First-principles data

Q: What does DFT (r2SCAN) give for one impact of a neutral 25 eV Ar atom on single-silanol α-cristobalite SiO₂(101) (4.9 nm⁻²) dosed with 2.5 nm⁻² HCl (incident along the normal, aimed at a point 0.1 Å from the highest Si atom, on a line that passes 1.16 Å from H 0.5 Å above the top and 0.81 Å from O 0.1 Å below the top, slab at 0 K, at the moment of the greatest force on the projectile) (remark: not checked against measurements; one trajectory, not a mean)?
A: The potential energy (relative to the slab at rest and the projectile far away) is 7.08 eV.

Task: estimate the RPBE on r²SCAN geometries result for one impact of a neutral 25 eV Ar atom on reconstructed clean m-HfO₂(001) surface (incident along the normal, aimed at a point 0.1 Å from the highest Hf atom, on a line that passes 1.72 Å from O at the top and 0.10 Å from Hf 0.9 Å below the top, slab at 0 K, at the moment of the greatest force on the projectile) (remark: not checked against measurements; one trajectory, not a mean).
Answer: potential energy (relative to the slab at rest and the projectile far away) 21.06 eV